r2SCAN on HSE06 geometries predicts that a complex of a cadmium-for-gallium substitution and an oxygen-for-phosphorus substitution in GaP (charge -1, spin 1/2, about C3v symmetry, nucleus: P with 4 Ga at 2.36 to 2.38 Å, 6.08 Å from the atom with the most spin, mean of 6 alike) (remark: this charge is never the stable one; probably depends on the cell's size; the isotropic part lacks core polarization) has an isotropic ³¹P hyperfine coupling a of 63.3 MHz and an axial ³¹P hyperfine coupling b (A∥ = a + 2b) of 1.93 MHz.